Calculated properties

We ran Boltzmann transport at a constant relaxation time (r2SCAN's bands fitted to HSE06's, with spin-orbit coupling) on ZnCd2Te3 (Cc) (temperature: 900, bands: hse06, doping: 19) and found that its Seebeck coefficient at 900 K and a hole concentration of 10¹⁹ cm⁻³ in the constant relaxation time approximation is 417 uV/K, its hole conductivity effective mass at 900 K and a carrier concentration of 10¹⁹ cm⁻³ is 0.58 m₀, its Nv*K* (p-type, 10¹⁹ cm⁻³, 900 K) is 1.8, its p-type power factor maximised over carrier concentration at 900 K for a 10 fs scattering time is 29.8 μW/(cm K²), its (S²σ)_max for hole doping along the highest-PF axis (CRTA, τ = 10 fs, T = 900 K) is 31.4 μW/(cm K²) and its thermoelectric power factor (PF) anisotropy ratio, best/worst axis, with hole doping optimised for the best axis (T = 900 K) is 1.1.